Computed values

compound, system, functional, remark, "E_f(EF,electrode) relative to molecular O2 [eV]"
interstitial O in a stack of monoclinic HfO2(010) between TiN(001) electrodes with 3.7 extra O per nm², "2.3 Å deep in the electrode from interface 1, areal density 9.4×10¹³ cm⁻²", r²SCAN, one site in one model; the defect moves or rebonds away from this site; not checked against measurements, 0.92